When a (010)-oriented CsZnAs surface (space group C2/m) (8.3 Å thick layer) is calculated with LDA+U, the E$_{vac}$ − E$_{CBM}$ is 1.89 eV.